Simulation summary

At the r²SCAN+rVV10 level, Y₂O₃ (110) with a Rh (111) overlayer shows an interfacial separation of 2.32 Å.

According to r²SCAN+rVV10, polar orthorhombic hafnia-type ZrO₂ (110) with a V (110) overlayer has an interfacial separation of 1.21 Å.